DFT results

## alpha-quartz SiO2 (space group P3221), interstitial Ir, charge 0, spin 1/2, about C1 symmetry, nucleus: O with 2 Si at 1.61 to 1.63 Å, 2.71 Å from the atom with the most spin
r2SCAN on HSE06 geometries results
remark: in a test radical the isotropic part was over 25% off the all-electron value
isotropic part of the ¹⁷O hyperfine tensor: -49.1 MHz
anisotropic part b of the ¹⁷O hyperfine interaction (A∥ = a_iso + 2b): -6.15 MHz